* a-TiO$_{2}$ with a surface OH coverage of 4.1 per nm², reaction O-[C5H13O2Si]* + MoCl5 → O-MoCl4* + [C5H13O2Si]Cl* at a full inhibitor layer of trimethoxy(propyl)silane (bound by Si(nPr)(OMe)3 + H* → SiC5H13O2* + CH4O; 2.0 per nm²), less one molecule per cell,, in-plane cell area 1.46 nm², pressure of the gas 10 Pa: transition-state theory on HSE06-D3(BJ)//r2SCAN+rVV10 (remark: not checked against measurements; from a constrained structure, not a true saddle; one patch of a glass that a learned potential made; the true top may be higher; with estimated vibrations) log10[k(400 °C)/s⁻¹] for the adsorbed precursor state reacting 4.1
* isolated neutral As–Ba diatomic system, pair potential normalized to the Coulomb repulsion of the bare nuclei, lowest electronic state obtained: scalar-relativistic r2SCAN (remark: not checked against measurements) screening function at r = 0.3 Å 0.121, screening function at r = 0.35 Å 0.0957, screening function at r = 0.4 Å 0.0757, screening function at r = 0.45 Å 0.0599, screening function at r = 0.5 Å 0.0485, screening function at r = 0.6 Å 0.0332
* Ru(0001) with adsorbed AlHCl$_{2}$: r2SCAN+rVV10//rev-vdW-DF2 (remark: the same calculation in rev-vdW-DF2 missed its lab check) ΔE$_{ads}$ (negative for stable adsorption) -3.36 eV, formation energy E$_{f}$ with respect to solid aluminum and gaseous HCl and H$_{2}$ -5.03 eV
* amorphous ternary oxide containing indium and zinc in a mole ratio of 2 to 1, O atom (bonded to 2 In and 1 Zn; to 2 In and 2 Zn without the defect; 2.41 Å from the defect) at an O vacancy (charge +2; the missing O was bonded to 3 In and 1 Zn; nearest metals In at 2.1 Å, In at 2.2 Å, Zn at 2.3 Å, In at 2.7 Å and Zn at 3.2 Å): r2SCAN meta-GGA (remark: such values missed their lab check; a learned potential made the glass; includes a lasting rearrangement of the glass) nuclear quadrupole coupling constant C_Q of ¹⁷O 6.36 MHz, electric-field-gradient (EFG) asymmetry η 0.47
* hydroxylated α-Al2O3(0001), with 15.3 bridging OH per nm², adsorbed product of the step O-AlMe2* + H2O → O-AlMe(OH)* + CH4 (earlier: AlMe3 monomer binds at O-H and loses Me as CH4), coverage 0.73 per nm²: r2SCAN on r2SCAN+rVV10 geometries (remark: the product may have lower forms) adsorbate-induced VL shift vs. the surface before adsorption 0.59 eV
* chain-C6(ad) → 2 CCC(ad) on the Al termination of Al$_{3}$Ti(110), chain-C6: a chain of bare carbon atoms: harmonic transition-state theory on RPBE//rev-vdW-DF2 (remark: the surface itself rearranges) base-10 logarithm of the forward reaction rate constant in s⁻¹ at 200 °C 9.3, base-10 logarithm of the forward reaction rate constant in s⁻¹ at 300 °C 9.9, base-10 logarithm of the forward reaction rate constant in s⁻¹ at 400 °C 10.3, log10 of the reverse rate coefficient in s⁻¹ per surface site at 300 °C, for unit coverages of the reacting species -7.1
* tetragonal (P42/nmc) phase of Hf$_{0.5}$Zr$_{0.5}$O$_{2}$ doped with Mg on 3.12% of cation sites, with 1.56% of the O sites vacant for charge compensation, lattice-matched to the polar phase's (111) plane under +1% biaxial strain, own minimum-energy orientation, cation disorder from a single Zr$_{16}$Hf$_{15}$MgO$_{63}$ SQS: r2SCAN+rVV10 (remark: the tetragonal cell is distorted, and is tetragonal only on average) volume per cation 33.43 Å³, (σ$_{xx}$ + σ$_{yy}$)/2 with z along the plane normal, tensile positive 0.6 GPa
* gas-phase dissociation MoCp(CO)2 → MoCp(CO) + CO: ωB97M-V//ωB97X-D3(BJ) (remark: not checked against measurements; a ground state's spin is unsure) D_0 1.94 eV
* the reaction Mo(Cp)* + H* → Mo* + CpH* on Si-terminated tetragonal MoSi2(112): harmonic transition-state theory on RPBE//rev-vdW-DF2 (remark: the saddle is only one stage's, and another may be higher; a much lower path may exist; DFT didn't follow the whole path) log10 k$_{fwd}$ (s⁻¹ per site, unit coverages) at 200 °C -18.5, log10 k$_{fwd}$ (s⁻¹ per site, unit coverages) at 300 °C -13.0, log10 k$_{fwd}$ (s⁻¹ per site, unit coverages) at 400 °C -9.2, log10 of the reverse rate coefficient in s⁻¹ per surface site at 300 °C, for unit coverages of the reacting species 6.6
* HF$_{2}$⁻-induced rupture of the Si–H bond of SiHF$_{2}$-H in aqueous media, 3 additional explicit H₂O, etchant at 1 mol L⁻¹, associative reaction path: B3LYP-D4/C-PCM (remark: this method missed its lab check) free energy difference at 25 °C between the two points that fix the ωB97M-V barrier (upper minus lower) 50.5 kJ/mol
* Ta solute at the fcc Cu Σ3 (111)[1-10] STGB (coherent twin), solute in place of Cu, solute density per area 6.02 nm⁻²: LAK + Landauer transport (remark: the same calculation in r2SCAN missed its lab check on pure metals' clean boundaries; the solute hardly binds there; the solute's site lies off the boundary plane; may not be converged) ΔRA relative to the clean boundary 1.12 fΩ m², RA 1.14 fΩ m², mean probability of electron backscattering at the interface 56.1 %, conductance per area from the Landauer formula 0.4904 ×10¹⁵ S/m²
* cleavage of the GaBr$_{2}$–F bond in gas-phase GaFBr$_{2}$: PBE0-D3(BJ)//ωB97X-D3(BJ) (remark: not checked against measurements) D_0 4.93 eV
* gas-phase reaction [Sr(acac)2]2 → 2 Sr(acac)2, acac: acetylacetonato: r2SCAN-D4//PBE0-D3(BJ) (remark: not checked against measurements) Δ$_{diss}$H(298 K) 169.6 kJ/mol
* breaking of the In-N bond in a cluster model of InN, In(OH)$_{2}$(H$_{2}$O)-NH$_{2}$, on reaction with HF in the aqueous phase, 1 M etchant, 3 more waters treated explicitly, bond from the metal to the incoming group forms first: ωB97M-V/SMD//B3LYP-D4 (remark: this method missed its lab check; the metal has fewer neighbors than in many solids, so may react far more easily than its film; the metal may hold too few waters; ωB97M-V's barriers on metals are below measured ones) gas-phase electronic energy term in the Gibbs free energy barrier ΔG‡ at 25 °C 37.2 kJ/mol, continuum solvation contribution to ΔG‡ at 25 °C 12.7 kJ/mol, zero-point correction to the Gibbs free energy barrier at 25 °C -2.0 kJ/mol, thermal enthalpy contribution to ΔG‡ at 25 °C -0.5 kJ/mol, activation entropy term −TΔS‡ at 25 °C 2.4 kJ/mol
* gas-phase ion-pair formation e⁻ + SiMe2(NEtMe) → SiMe2⁻ + NEtMe⁺ (rearranged) + e⁻: CCSD(T)//ωB97X-D3(BJ) (remark: not checked against measurements) thermodynamic energy threshold E$_{thr}$ at 0 K 7.66 eV
* reduced-density amorphous InGaZnO$_{4}$ (ρ = 5.24 g cm⁻³), O atom (bonded to 2 Ga and 1 Zn; 3.86 Å from the defect) at an O vacancy holding two H (charge +2; as one H on metal and a hydroxyl; the missing O was bonded to 2 Ga and 1 Zn; nearest metals Ga at 1.8 Å, Zn at 2.0 Å, Ga at 2.7 Å, Zn at 3.1 Å and Zn at 3.6 Å): HSE06 on r2SCAN geometries (remark: such values missed their lab check; a learned potential made the glass) nuclear quadrupole coupling constant C_Q of ¹⁷O 5.42 MHz